Calculated properties

1. GaAlPSb (#25), (010) biaxial strain, ε = +1%: MS0 energy relative to the unstrained structure 3.278 meV atom⁻¹, half-trace of the in-plane stress tensor (compression negative) 1.589 GPa
2. CaC2-type BaO2, uniaxial strain ε = -3% along [100]: r²SCAN energy relative to the unstrained structure 5.078 meV atom⁻¹, stress along the uniaxial loading direction (positive for tension) -3.079 GPa